According to DD-PBE0 on HSE06 geometries, the C–Si complex (CAl–SiAl) in α-aluminum(III) oxide (defect charge -1, electron spin 1/2, point symmetry ~C1) has an integrated spin density summed over all Al sites of 0.02 electrons, an integrated spin density summed over all C sites of 0.72 electrons, an integrated spin density summed over all O sites of 0.26 electrons and an integrated spin density summed over all Si sites of 0.01 electrons.
At the DD-PBE0 on HSE06 geometries level, Ca on Al's site next to Zn on Al's site in wurtzite AlN (P63mc) (charge -1, spin 1/2, about Cs symmetry) shows an integrated spin density summed over all Al sites of 0.00 electrons, an integrated spin density summed over all Ca sites of 0.04 electrons, an integrated spin density summed over all N sites of 0.94 electrons and an integrated spin density summed over all Zn sites of 0.01 electrons.